Formula; Case; Theory; Remark; Result
hydrogen transfer to the surface (CH3C(CH3)CH3* → CH3C(CH2)CH3* + H*) on tetragonal WSi2(112) with Si termination and an initial Si adatom density of 14.5 nm⁻²; simulation cell of 1.24 nm² in the surface plane; rev-vdW-DF2; "this method missed its lab check on clean surfaces' barriers; the surface itself rearranges; the layer rearranges into a lower form than its reference; an adsorbed state may be short-lived; the search may have missed a lower arrangement of the layer"; activation energy from the adsorbed reactant 1.75 eV
surface reaction H2O_ads → OH_ads + H_ads on Ru(0001) with 9.8 × 10¹⁴ cm⁻² of preadsorbed CO; simulation cell of 1.02 nm² in the surface plane; RPBE//rev-vdW-DF2; -; "activation energy from the adsorbed reactant 1.43 eV; activation energy of the reverse reaction from the separately adsorbed products 1.24 eV; transition-state energy relative to that on the clean surface, both referenced to the gas phase 0.44 eV"
the reaction Rh(CH2CHCHCH2)(Cp)* → Rh(Cp)* + CH2CHCHCH2* on Rh(100); -; rev-vdW-DF2; "this method missed its lab check; an adsorbate's ring lies on the surface, and has nearly left its metal; it probably has a faster way to split"; activation energy from the adsorbed reactant 0.67 eV
NH* dissociation to H* and N* on the Al-terminated Ni2Al3(10-11) surface; -; rev-vdW-DF2; this method missed its lab check; activation energy from the adsorbed reactant 1.40 eV
NbBr5* → NbBr4* + Br* step on Si-terminated NbSi2(10-12) at a CH3 precoverage of 6.5 nm⁻²; simulation cell of 1.53 nm² in the surface plane; RPBE//rev-vdW-DF2; "the surface itself rearranges; includes a transfer of charge that depends on the cell, and is probably overstated; it may split as it lands; the barrier may be far too high, as the path may not begin at the reactant's lowest pose; the layer rearranges into a higher form than its reference, and a lower one may exist; may include a further rebuilding of the surface; only an estimate, as no saddle converged"; activation energy from the adsorbed reactant 3.10 eV
surface reaction Ir(CH2CHCH2)3_ads → Ir(CH2CHCH2)2_ads + CH2CHCH2_ads on Ir(211) with an O precoverage of 7.7 × 10¹⁴ atoms/cm²; simulation cell of 1.82 nm² in the surface plane; r²SCAN+rVV10//rev-vdW-DF2; the same calculation in rev-vdW-DF2 missed its lab check on clean surfaces' barriers; "activation energy from the adsorbed reactant 0.45 eV; TS energy vs. gas-phase reactant -2.18 eV"
the reaction Si3H8* → SiH3SiH2* + SiH3* on Si-terminated CoSi2(111) precovered with 2.7 Me-amd per nm²; 1.49 nm² cell, Me-amd: N,N'-dimethylacetamidinate; optB88-vdW//rev-vdW-DF2; "the same calculation in rev-vdW-DF2 missed its lab check on clean surfaces' barriers; the layer has a lower arrangement that the search missed; the barrier may be too high, as the path starts above the reactants' lowest state; the layer rearranges into a higher form than its reference, and a lower one may exist"; "activation energy from the adsorbed reactant 1.26 eV; TS energy vs. gas-phase reactant 0.57 eV"
reaction Ta(NH2)Cp(CO)2* → Ta(NH2)Cp(CO)* + CO* on N-terminated ε-TaN(10-11); -; RPBE//rev-vdW-DF2; -; activation energy from the adsorbed reactant 0.31 eV
elementary step (CH3)3CNH2* → CH3C(CH2)(CH3)NH2* + H* on F-covered Mo(110) with 10.7 preadsorbed F atoms per nm²; simulation cell of 1.12 nm² in the surface plane; rev-vdW-DF2; "this method missed its lab check on clean surfaces' barriers; the layer rearranges into a higher form than its reference, and a lower one may exist; the layer has a lower arrangement that the search missed"; activation energy from the adsorbed reactant 0.90 eV
dissociation of adsorbed AlH2(N(CH3)3) into adsorbed AlH(N(CH3)3) and an adsorbed H atom on the (111) surface of Pt; -; optB88-vdW//rev-vdW-DF2; "the same calculation in rev-vdW-DF2 missed its lab check; a pose with a barely broken bond is lower; the path may rise further; only an estimate, as no saddle converged"; activation energy from the adsorbed reactant 0.17 eV
decomposition of Al(C2H5)3* to Al(C2H5)2* + C2H5* on Cl-covered Al/Rh-terminated RhAl(110) at 5.9 Cl/nm²; simulation cell of 1.01 nm² in the surface plane; RPBE//rev-vdW-DF2; "the layer rearranges into a higher form than its reference, and a lower one may exist; it may split as it lands; the saddle has no imaginary mode on a rigid slab; the reactant is unbound in this method, so this means little"; activation energy from the adsorbed reactant 0.22 eV
reaction Al(N(CH3)2)3* → Al(N(CH3)2)2* + N(CH3)2* on Al-terminated RuAl(100) precovered with 5.0 Cl per nm²; simulation cell of 1.61 nm² in the surface plane; rev-vdW-DF2; "this method missed its lab check on clean surfaces' barriers; the layer rearranges into a higher form than its reference, and a lower one may exist"; activation energy from the adsorbed reactant 1.48 eV
reaction Al(C2H5)* → Al* + C2H5* on Al-terminated D023-ZrAl3(110); -; optB88-vdW//rev-vdW-DF2; the same calculation in rev-vdW-DF2 missed its lab check; activation energy from the adsorbed reactant 0.79 eV
reaction Hf(N(CH3)2)* → Hf(CH3NCH2)* + H* on Si-terminated HfSi(210) (axes b < c < a); -; r²SCAN+rVV10//rev-vdW-DF2; "the same calculation in rev-vdW-DF2 missed its lab check; the barrier may be too low, as DFT didn't follow the whole path"; activation energy from the adsorbed reactant 0.90 eV
elementary step Si2H6* → SiH3SiH2* + H* on the Cl-precovered (6.3 per nm²) Si-terminated PtSi(011) surface, axes b < a < c; simulation cell of 1.58 nm² in the surface plane; RPBE//rev-vdW-DF2; the reactant is unbound in this method, so this means little; activation energy from the adsorbed reactant 1.23 eV
SiCl2F* → SiClF* + Cl* on Si/Ti-terminated Ti5Si3(0001); -; optB88-vdW//rev-vdW-DF2; "the same calculation in rev-vdW-DF2 missed its lab check; the program warned about an electronic state"; activation energy from the adsorbed reactant 0.81 eV
reaction TiI4* → TiI3* + I* on Al-terminated γ-TiAl(110) precovered with 8.8 H per nm²; simulation cell of 1.37 nm² in the surface plane; optB88-vdW//rev-vdW-DF2; "the same calculation in rev-vdW-DF2 missed its lab check on clean surfaces' barriers; DFT didn't follow the whole path"; "activation energy from the adsorbed reactant 0.16 eV; TS energy vs. gas-phase reactant -2.63 eV"
HI* dissociation step to H* + I* on IrAl(110), Al/Ir termination, 4.9 I per nm² precoverage; simulation cell of 1.02 nm² in the surface plane; RPBE//rev-vdW-DF2; the reactant is unbound in this method, so this means little; activation energy from the adsorbed reactant 0.18 eV
reaction Mo((CH3)3CN)(N(CH3)2)2* → Mo(N(CH3)2)2* + (CH3)3CN* on Mo/Si-terminated tetragonal MoSi2(110); -; r²SCAN+rVV10//rev-vdW-DF2; the same calculation in rev-vdW-DF2 missed its lab check; activation energy from the adsorbed reactant 1.30 eV
CH3N(CH2)CH2* → CH3N(CH)CH2* + H* on the Al-terminated NiAl(100) surface; -; RPBE//rev-vdW-DF2; -; activation energy from the adsorbed reactant 1.03 eV
surface reaction Si3H8(ads) → SiH3SiH2SiH2(ads) + H(ads) on Co/Si-terminated CoSi(100) initially covered with 8.5 Cl adatoms per nm²; simulation cell of 1.17 nm² in the surface plane; optB88-vdW//rev-vdW-DF2; "the same calculation in rev-vdW-DF2 missed its lab check on clean surfaces' barriers; the surface itself rearranges; it may split as it lands; the layer rearranges into a higher form than its reference, and a lower one may exist"; activation energy from the adsorbed reactant 1.23 eV
reaction Al(N(CH3)2)(Me-amd)* → Al(Me-amd)* + N(CH3)2* on Al/Cu-terminated θ-CuAl2(101); Me-amd: N,N'-dimethylacetamidinate; optB88-vdW//rev-vdW-DF2; the same calculation in rev-vdW-DF2 missed its lab check; activation energy from the adsorbed reactant 0.79 eV
reaction Hf(cyclo[C(CH2)CHCHCHCH])* → Hf* + cyclo[C(CH2)CHCHCHCH]* on Hf/N-terminated HfN(100); -; r²SCAN+rVV10//rev-vdW-DF2; "the same calculation in rev-vdW-DF2 missed its lab check; DFT didn't follow the whole path"; activation energy from the adsorbed reactant 1.62 eV
elementary step SiH3N(CH3)2* → SiH2N(CH3)2* + H* on the F-precovered (5.1 per nm²) Si-terminated IrSi(011) surface, axes b < a < c; simulation cell of 1.57 nm² in the surface plane; r²SCAN+rVV10//rev-vdW-DF2; "the same calculation in rev-vdW-DF2 missed its lab check on clean surfaces' barriers; it may split as it lands; only an estimate, as no saddle converged"; activation energy from the adsorbed reactant 0.14 eV
the reaction CH3C(C)(CH3)NH2* → CH3C(C)CH3* + NH2* on W(110); -; r²SCAN+rVV10//rev-vdW-DF2; the same calculation in rev-vdW-DF2 missed its lab check; activation energy from the adsorbed reactant 0.83 eV
surface step SiCl2CH3* → CH3* + SiCl2* on silicon/titanium-terminated C54-TiSi2(131), cell axes a < b < c; -; RPBE//rev-vdW-DF2; -; activation energy from the adsorbed reactant 1.70 eV
reaction Ta((CH3)3CN)* → Ta* + (CH3)3CN* on Al-terminated Al3Ta(110) precovered with 17.2 Al per nm²; simulation cell of 1.4 nm² in the surface plane; rev-vdW-DF2; "this method missed its lab check on clean surfaces' barriers; the surface itself rearranges; the layer rearranges into a higher form than its reference, and a lower one may exist; an adsorbed state may be short-lived; the barrier may be far too high, as the path may not begin at the reactant's lowest pose; a lower path, on which other bonds change too, may exist; only an estimate, as no saddle converged"; activation energy from the adsorbed reactant 2.54 eV
surface reaction SiH3Cl(ads) → SiH2Cl(ads) + H(ads) on Ni/Si-terminated NiSi(111) initially covered with 6.9 Cl adatoms per nm²; simulation cell of 1.16 nm² in the surface plane; optB88-vdW//rev-vdW-DF2; the same calculation in rev-vdW-DF2 missed its lab check on clean surfaces' barriers; activation energy from the adsorbed reactant 0.74 eV
the reaction Cu(CF2C(O)CHC(CF3)O)* → Cu* + CF2C(O)CHC(CF3)O* on Al/Cu-terminated η2-CuAl(001) (axes b < c < a); -; r²SCAN+rVV10//rev-vdW-DF2; "the same calculation in rev-vdW-DF2 missed its lab check; DFT didn't follow the whole path"; activation energy from the adsorbed reactant 0.82 eV
reaction Si(CH3)2(OC(CF3)(CHC(CF3)(O)))* → hfac* + Si(CH3)2* on Cu(111); hfac: hexafluoroacetylacetonate; optB88-vdW//rev-vdW-DF2; "the same calculation in rev-vdW-DF2 missed its lab check; the top lies below the separated reactants or products"; activation energy from the adsorbed reactant 0.49 eV